1. C (Fd-3m), Mg on C's site next to Si on C's site, charge +1, spin 1/2, about Cs symmetry: r2SCAN on HSE06 geometries (remark: probably depends on the cell's size) net spin on all the C atoms 0.98 electrons, net spin on all the Mg atoms 0.02 electrons, net spin on all the Si atoms 0.00 electrons
2. 3C-SiC (F$\bar{4}$3m), Mo dopant on a Si site, 3C polytype, charge 0, spin 1, about Td symmetry: r2SCAN on HSE06 geometries net spin on all the C atoms 0.21 electrons, net spin on all the Mo atoms 1.52 electrons, net spin on all the Si atoms 0.27 electrons
3. rutile SnO$_{2}$ (P4$_{2}$/mnm), C dopant on an O site, charge +3, spin 1/2, about C1 symmetry: r2SCAN on HSE06 geometries (remark: this charge is never the stable one; a lower, rearranged state exists) net spin on all the C atoms 0.49 electrons, net spin on all the O atoms 0.39 electrons, net spin on all the Sn atoms 0.13 electrons